First-principles data

| crystal | space group | system | functional | isomer shift δ(¹²¹Sb) [mm/s] |
|---|---|---|---|---|
| β-antimony(III) bromide | - | - | r²SCAN+rVV10, calibrated | -6.02 |
| SbIO6 | R-3 | element: Sb | r²SCAN+rVV10, calibrated | 8.46 |
| Rb3Sb2Br9 | P-3m1 | - | r²SCAN+rVV10, calibrated | -8.70 |